Simulation summary

When gallium-site iron neighboring nitrogen-site oxygen in wurtzite GaN [P63mc, #186] (charge +1, spin 5/2, about Cs symmetry, nucleus: Ga with 4 N at 1.94 to 1.95 Å, 3.2 Å from the atom with the most spin) is calculated with DFT-HSE06, the quadrupole coupling eQVzz/h of ⁶⁹Ga is -3.79 MHz, the field-gradient asymmetry η is 0.73, the net spin on the atom (in its Voronoi cell) is 0.011 electrons, the net s spin on the atom (in its PAW sphere) is 0.002 electrons, the net p spin on the atom (in its PAW sphere) is 0.007 electrons and the net d spin on the atom (in its PAW sphere) is 0.004 electrons. We ran DD-PBE0 on HSE06 geometries on aluminum-site gallium neighboring aluminum-site magnesium in sapphire (Al2O3) (charge +2, spin 3/2, about C1 symmetry, nucleus: Ga with 6 O at 1.87 to 2.08 Å, part of the defect, 4.92 Å from the atom with the most spin) (remark: the sign means little, as η is near 1) and found that its quadrupole coupling eQVzz/h of ⁶⁹Ga is 13.3 MHz. When hafnium-site gallium neighboring hafnium-site lanthanum in Hf1 O4 Zr1 [Pc, #7] (polar orthorhombic phase, Hf and Zr in alternate (001) planes, charge -1, spin 1/2, about C1 symmetry, nucleus: Ga with 4 O at 1.88 to 1.93 Å, part of the defect, 2.81 Å from the atom with the most spin) is calculated with DD-PBE0 on HSE06 geometries (remark: this charge is never the stable one), the quadrupole coupling eQVzz/h of ⁶⁹Ga is -31.9 MHz and the net spin on the atom (in its Voronoi cell) is -0.006 electrons. We ran r²SCAN on HSE06 geometries on gallium-site titanium neighboring a hydrogen interstitial in beta-Ga2O3 [C2/m, #12] (charge +1, spin 1/2, on the Ga site with 6 O at a mean 2.00 Å, about C1 symmetry, nucleus: Ga with 6 O at 1.92 to 2.13 Å, 3.19 Å from the atom with the most spin) and found that its quadrupole coupling eQVzz/h of ⁶⁹Ga is 18.7 MHz and its net spin on the atom (in its Voronoi cell) is 0.005 electrons. We ran DFT-HSE06 on magnesium-site gallium neighboring a missing magnesium atom in rock-salt MgO (charge +1, spin 1, about C2v symmetry, nucleus: Ga with 6 O at 1.97 to 2.10 Å, part of the defect, 3.57 Å from the atom with the most spin) and found that its quadrupole coupling eQVzz/h of ⁶⁹Ga is -6.98 MHz, its field-gradient asymmetry η is 0.20, its net spin on the atom (in its Voronoi cell) is -0.001 electrons and its net p spin on the atom (in its PAW sphere) is -0.001 electrons. We ran DFT-HSE06 on Ag on Zn's site next to Ga on Zn's site in wurtzite ZnO [P63mc] (charge +1, spin 1/2, about C1 symmetry, nucleus: Ga with 4 O at 1.83 to 1.87 Å, part of the defect, 3.53 Å from the atom with the most spin) and found that its quadrupole coupling eQVzz/h of ⁶⁹Ga is -11.5 MHz, its field-gradient asymmetry η is 0.37 and its net spin on the atom (in its Voronoi cell) is 0.000 electrons. We ran DFT-HSE06 on germanium-site gallium neighboring a missing oxygen atom in argutite (GeO2) (charge 0, spin 1/2, about Cs symmetry, nucleus: Ga with 5 O at 1.86 to 1.95 Å, part of the defect, 2.95 Å from the atom with the most spin) (remark: this charge is never the stable one) and found that its quadrupole coupling eQVzz/h of ⁶⁹Ga is 25.1 MHz, its field-gradient asymmetry η is 0.71, its net spin on the atom (in its Voronoi cell) is 0.079 electrons, its net s spin on the atom (in its PAW sphere) is 0.008 electrons, its net p spin on the atom (in its PAW sphere) is 0.010 electrons and its net d spin on the atom (in its PAW sphere) is 0.007 electrons. When Ga on Si's site next to interstitial F in 4H-SiC [P63mc] (4H polytype, charge -1, spin 1/2, on the hexagonal site of Si, about C1 symmetry, nucleus: Ga with 3 C at 1.93 to 2.00 Å and 1 F at 1.95 Å, part of the defect, 2.51 Å from the atom with the most spin) is calculated with DFT-HSE06 (remark: this charge is never the stable one), the quadrupole coupling eQVzz/h of ⁶⁹Ga is 87.2 MHz, the field-gradient asymmetry η is 0.06, the net spin on the atom (in its Voronoi cell) is 0.045 electrons, the net s spin on the atom (in its PAW sphere) is -0.003 electrons, the net p spin on the atom (in its PAW sphere) is 0.021 electrons and the net d spin on the atom (in its PAW sphere) is 0.011 electrons. We ran DD-PBE0 on HSE06 geometries on silicon-site gallium neighboring a copper interstitial in α-quartz SiO2 [P3221, #154] (charge -1, spin 1/2, about C1 symmetry, nucleus: Ga with 4 O at 1.77 to 1.85 Å, part of the defect, 2.82 Å from the atom with the most spin) (remark: this charge is never the stable one) and found that its quadrupole coupling eQVzz/h of ⁶⁹Ga is 26.8 MHz and its net spin on the atom (in its Voronoi cell) is 0.001 electrons.